Simulation summary

[HSE06] Ge3Si5 [P-4m2], neutral Si-on-Ge antisite (site 1 of 2), 32-atom cell, Ge-rich (remark: doubtful: it includes the strain energy of another functional's geometry): formation energy = -0.05 eV
[PBEsol] Pd₂Cu₇Sn₃ [Imm2, no. 44]: formation energy from the elements = -0.14 eV per atom
[r2SCAN+rVV10] full-Heusler Co₂FeAl, point defect In_{Fe}, substitution level 1/8: energy of substitution = 1.85 eV
[HSE06+SOC] CsBaIrH₆ [F4̄3m, no. 216], point defect Ni_{Ir}, substitution level 1/8: calculated largest spacing between adjacent energy levels near the Fermi level = 2.356 eV, net spin magnetic moment per cell = 0.996 μ_B, highest spin moment of any atom = 0.420 μ_B, maximum magnitude of the site-projected orbital moment = 0.009 μ_B
[HSE06] MgTi₂O₄ [I4₁/amd, no. 141], point defect Cd_{Ti}, substitution level 1/8 (remark: doubtful: the cell isn't fully relaxed): energy of substitution = 3.64 eV
[PBEsol] Zr₃WN₆ [Cmc2₁, no. 36]: cell volume per atom = 12.2 Å^3/atom
[vdW-DF2] Cs4CrS4 [I-42m] (remark: doubtful: it includes the strain energy of another functional's geometry): formation energy from the elements = -1.26 eV per atom
[r²SCAN] Tl₄ZrTe₄ [C2/m, no. 12], (110) surface plane, 4.0 Å thin film: VBM depth below vacuum = 4.47 eV
[HSE06] PbZrO₃ [P2₁/c, no. 14], (010) surface plane, 11.1 Å thin film: calculated band-gap energy = 3.88 eV
[PBEsol] TiNb₂C [Pmn2₁, no. 31]: cell volume per atom = 14.4 Å^3/atom
[PBEsol] HfSTe, sheet: workfunction = 5.07 eV
[MACE-MPA-0+D3(BJ) (machine-learned potential)] HgInTeI [P3m1]: GH = 9.25 GPa, Young's modulus E in the Hill approximation = 23.56 GPa, elastic constant C11 = 39.61 GPa, elastic constant C12 = 13.90 GPa, elastic constant C13 = 9.38 GPa, elastic constant C33 = 20.82 GPa
[r²SCAN] hP16-WB₃, point defect O_{B}, substitution level 1/36: density of states within about 0.4 eV of the Fermi energy = 0.130 states/eV per atom
[r2SCAN+D3(BJ)] Na₂SrO₂ [P3̄m1, no. 164], point defect Y_{Sr}, substitution level 1/6: energy of substitution = 0.10 eV
[optB86b-vdW] ordered W₀.₅Mo₀.₅Si [P4mm, no. 99], (110) surface plane, 8.9 Å thin film: workfunction = 4.66 eV
[MACE-MPA-0 (machine-learned potential)] ordered MoGe₀.₅Si₁.₅ [P4mm, no. 99]: bulk modulus = 219 GPa